Simulation summary

Task: estimate the rev-vdW-DF2 result for W in place of one Si atom 0.5 Å below the Si/Ti-terminated C54-TiSi2(131) surface (axes a < b < c).
Answer: height of W above the clean surface's top atoms -0.54 Å, displacement of W from the lattice site 0.34 Å, distance from W to the nearest Si 2.47 Å, distance from W to the nearest Ti 2.57 Å, Bader charge of W -0.16 e and largest displacement of a host atom 0.25 Å